Simulation summary

Calculations on Au5ZnSb [P4/mmm] with DFT (r2SCAN) yield an Au 5d orbital occupancy per atom of 9.7, a mean energy of the filled gold 5d states measured from the Fermi level of -4.64 eV, a Zn 3d orbital occupancy per atom of 10, a mean energy of the filled zinc 3d states measured from the Fermi level of -7.78 eV, a Sb 5s orbital occupancy per atom of 1.9 and a mean energy of the filled antimony 5s states measured from the Fermi level of -9.29 eV. Calculations on SrMgPt2Al2 [P-3m1] with DFT (r2SCAN) yield a Fermi-level density of states of 0.45 per eV per atom. Calculations on TbRh4B4 [P42/nmc] with DFT (r2SCAN) yield a NN B–B separation of 1.80 Å, a Rh–B nearest-neighbor distance of 2.19 Å and a Tb–Rh nearest-neighbor distance of 2.95 Å. With DFT (r2SCAN), we obtain for YRhH3 [Cmcm] a reflectance at a wavelength of 450 nm of 33 %, a reflectance at a wavelength of 550 nm of 50 %, a reflectance at a wavelength of 633 nm of 57 % and a reflectance at a wavelength of 650 nm of 57 %. With DFT (r2SCAN), we obtain for YMn6GaGe5 [P-6m2] an Y 4d orbital occupancy per atom of 2.4, a mean energy of the filled yttrium 4d states measured from the Fermi level of -2.98 eV, a Mn 3d orbital occupancy per atom of 5.8, a mean energy of the filled manganese 3d states measured from the Fermi level of -2.46 eV, a Ga 4s orbital occupancy per atom of 1.3 and a mean energy of the filled gallium 4s states measured from the Fermi level of -6.51 eV. Calculations on ZnMnZrS4 [Imma] with hybrid DFT (HSE06) yield a computed lowest direct bandgap of 0.40 eV. With r2SCAN+rVV10, we obtain for CsAg3SeS [P3m1] a first-order pressure coefficient of the electronic gap of -129 meV/GPa, a computed volume deformation potential of the band gap a_V of 1.32 eV, a computed slope of the minimum direct gap vs. ln(V/V_0) of -0.52 eV and a bulk modulus of elasticity of 10.3 GPa. Calculations on bismuth(III) oxide (Bi2O3) [Pbcn] with r2SCAN + SOC yield a spin splitting of the valence band of 0.00 meV, a valence-band linear Rashba/Dresselhaus spin-splitting coefficient of 0.00 eV Å, an energy separation of the spin-split conduction bands of 0.00 meV and a spin-splitting parameter α of the conduction band of 0.00 eV Å. Calculations on Sr2LaIrO6 [R-3] with DFT (r2SCAN) yield an elastic tensor component C15 of 2.0 GPa. Calculations on Li3Mn2NpSe6 [C2/m] with DFT (r2SCAN) yield a Mn-3d N(E_F) per eV per Mn atom of 0.49, a Np-6d N(E_F) per eV per Np atom of 0.084, a Np-5f N(E_F) per eV per Np atom of 0.41 and a Se-4p N(E_F) per eV per Se atom of 0.56. With r2SCAN+rVV10, we obtain for La5Zn2N2 [Ima2] an average La Bader charge of 1.36 e, an average Zn Bader charge of -1.58 e and an average N Bader charge of -1.81 e. Calculations on Ti6FeSb2 [P-62m] with DFT (r2SCAN) yield a Ti–Fe nearest-neighbor distance of 2.44 Å and a Ti–Sb nearest-neighbor distance of 2.82 Å. Calculations on CuZnGe2O6 [C2/c] with DFT (r2SCAN) yield an effective hole mass along a direction 17° from the a axis of 3.0 m_e, a hole eff. mass (b direction) of 3.5 m_e and an effective mass of holes at 17° to the ab-plane normal of 36 m_e. Calculations on BiInTe3 [P21/m] with r2SCAN+rVV10 yield an E(VB) − E(VB−1) of 0.28 eV. Calculations on Cu2HgGeSeS3 [Cm] with DFT (r2SCAN) yield an electron effective mass along a direction 23° from the reciprocal axis c* of 0.079 m_e, an electron mass 23° off the a-axis of 0.093 m_e and an electron effective mass along [010] of 0.099 m_e. With r2SCAN+rVV10, we obtain for Li3At2Cl [Imm2] a formation enthalpy of -1.44 eV per atom.